Simulation summary

crystal; symmetry; functional; remark; ΔE relative to the P63/mmc configuration [meV atom⁻¹]
ScNbN2; P3m1; LDA; doubtful: it includes the strain energy of another functional's geometry; 236.9
Y2AsSb; P-6m2, no. 187; SOGGA; doubtful: it includes the strain energy of another functional's geometry; 37.11